Computed values

We ran HSE06-D3(BJ)//r²SCAN+rVV10 on the reaction Ga-O-H* + SiMe3(NMe2) → Ga-O-SiMe3* + HNMe2 (next cycle's ligand exchange; following O-H* + GaMe3 → O-GaMe2* + CH4 and then O-GaMe2* + H2O → O-GaMe(OH)* + CH4 and then O-GaMe(OH)* + H2O → O-Ga(OH)2* + CH4; the grafted Ga is bonded to one O and one OH of the surface) on SiO₂(101) (α-cristobalite, 4.9 single silanols/nm²) (A_cell = 1.63 nm²) (remark: the starting surface has a lower form) and found that its calculated electronic gap of the thin slab model with its surface states prior to the reaction step is 7.13 eV, its highest occupied orbital energy E_HOMO of the unreacted slab (vacuum level at zero) is -8.66 eV, its vacuum-aligned lowest empty level of the slab before the surface reaction is -1.53 eV, its calculated final-state band gap Eg of the thin slab (with surface states, without any gas-phase product) is 6.32 eV, its highest occupied orbital energy E_HOMO of the reacted slab (vacuum level at zero, any gaseous product desorbed) is -7.68 eV and its energy of the slab's lowest unoccupied state relative to the vacuum level after reaction and removal of any gas-phase product is -1.36 eV.